We ran DFT-PBEsol on Ti2Cu3 (P4/nmm) (+3.6% biaxial strain in the (001) plane, other dimensions held) and found that its density of states within about 0.2 eV of the Fermi level is 0.504 states/eV per atom, its spin polarisation near the Fermi level is 0.81 %, its largest spin moment on one atom is 0.239 μB, its energy relative to the unstrained cell is 33.36 meV/atom and its mean in-plane stress, positive in tension is 10.22 GPa. We ran r2SCAN+rVV10 on monoclinic IrSnTe4 (#10) and found that its density of states within about 0.2 eV of the Fermi level is 0.345 states/eV per atom, its shear modulus (Hill average) is 27.73 GPa, its Young's modulus (Hill average) is 70.69 GPa, its Poisson's ratio (Hill average) is 0.275, its longitudinal speed of sound in a polycrystal is 3.273 km/s and its transverse speed of sound in a polycrystal is 1.824 km/s. When Ta3Ir4Al (P4/mmm) is calculated with SOGGA, the density of states within about 0.2 eV of the Fermi level is 0.587 states/eV per atom. We ran DFT (r2SCAN) on monoclinic MoCo2IrSi5 (#8) and found that its density of states within about 0.2 eV of the Fermi level is 0.303 states/eV per atom. When Zr2Nb4FeAs2 (Amm2) is calculated with DFT-PBEsol, the density of states within about 0.2 eV of the Fermi level is 0.502 states/eV per atom. When CoNi2Al3 (P4/mmm) (on the lattice of CoNi2Ga3) is calculated with LAK, the density of states within about 0.2 eV of the Fermi level is 0.389 states/eV per atom. When rhombohedral Cu6Sn (#166) is calculated with hybrid DFT (HSE06), the density of states within about 0.2 eV of the Fermi level is 0.225 states/eV per atom, the shear modulus (Hill average) is 28.39 GPa, the Young's modulus (Hill average) is 78.68 GPa, the elastic constant C11 is 195.7 GPa, the elastic constant C12 is 84.07 GPa and the elastic constant C13 is 71.61 GPa. When monoclinic PbMoSe3Te (#6) is calculated with r2SCAN+rVV10, the density of states within about 0.2 eV of the Fermi level is 0.592 states/eV per atom. When trigonal Pd3CuIn2 (#156) is calculated with hybrid DFT (HSE06) (remark: doubtful), the density of states within about 0.2 eV of the Fermi level is 0.327 states/eV per atom. When tetragonal Hf8Si (#139) is calculated with DFT-PBEsol, the density of states within about 0.2 eV of the Fermi level is 0.863 states/eV per atom, the shear modulus (Hill average) is 50.41 GPa, the Young's modulus (Hill average) is 132.4 GPa, the elastic constant C11 is 183.1 GPa, the elastic constant C12 is 80.87 GPa and the elastic constant C13 is 93.85 GPa. When La3LuRu4Sn2 (Amm2) is calculated with SOGGA, the density of states within about 0.2 eV of the Fermi level is 0.677 states/eV per atom. We ran WC on cubic La6C2SnSb (#225) and found that its density of states within about 0.2 eV of the Fermi level is 0.627 states/eV per atom, its shear modulus (Hill average) is 43.13 GPa, its Young's modulus (Hill average) is 107.1 GPa, its elastic constant C11 is 140.4 GPa, its elastic constant C12 is 33.42 GPa and its elastic constant C44 is 37.34 GPa.